Calculations on Y2Co2IrB6 (space group Cmmm, no. 65) with r2SCAN meta-GGA yield an energy of formation of -0.60 eV per atom.
With r2SCAN meta-GGA, we obtain for CaSO4 (space group Cmce, no. 64) an energy of formation of -2.38 eV per atom. Experimentally, CaSO4 (anhydrite, Cmcm) has a formation enthalpy of -342.4 kcal/mol (298 K).
With r2SCAN+U, we obtain for Cs6V2Br5F7 (space group P4/mmm, no. 123) an energy of formation of -2.58 eV per atom.
With r2SCAN+rVV10, we obtain for Rb2HfF6 (space group Fm-3m, no. 225) an energy of formation of -3.68 eV per atom.
Calculations on Cs2InIO6 (space group R-3m, no. 166) with r2SCAN+rVV10 yield an energy of formation of -1.28 eV per atom.
With r2SCAN meta-GGA, we obtain for LaAu3Sb2 (space group P4/nmm, no. 129) an energy of formation of -0.56 eV per atom.
Calculations on ZnAl2S4 (space group I-42m, no. 121) with r2SCAN meta-GGA yield an energy of formation of -1.19 eV per atom.
Calculations on CsReF4 (space group I4/mcm, no. 140) with r2SCAN+rVV10 yield an energy of formation of -2.28 eV per atom.
Calculations on VMoS2Br2 (space group Imm2, no. 44) with r2SCAN+D4 yield an energy of formation of -1.06 eV per atom.
Calculations on PBr4 (space group Cm, no. 8) with r2SCAN+D4 yield an energy of formation of -0.35 eV per atom.
With r2SCAN meta-GGA, we obtain for OsO3 (space group Pmmm, no. 47) an energy of formation of -1.06 eV per atom.
Calculations on crocoite (PbCrO4) with r2SCAN meta-GGA yield an energy of formation of -1.76 eV per atom. In experiments on it, the formation enthalpy is -225.2 kcal/mol (single crystal, 298 K).